First-principles data

The band of the O-H stretch of weakly hydrogen-bonded OH bonded to Si (3 modes per cell) at the reacting site after the step O-MoCl4* + BEt3 → O-MoEtCl3* + BEt2Cl (earlier: MoCl5 binds at O-H and loses Cl as HCl) on OH-terminated α-cristobalite SiO2(101) with 4.9 single Si-OH groups per nm² (computational cell 1.6 nm² in area) was studied in r2SCAN+rVV10 (remark: such values missed their lab check in r2SCAN+rVV10; the product may have lower forms; rough for a hydrogen-bonded group), where its band position with Morse anharmonic correction equals 3553 cm^-1.